ordered Sr$_{0.5}$Ca$_{1.5}$As [Immm] by r2SCAN+D4 => energy of mixing ΔE$_{mix}$ (reference states: Sr$_{2}$As and Ca$_{2}$As, both in space group I4/mmm) 60.54 meV atom⁻¹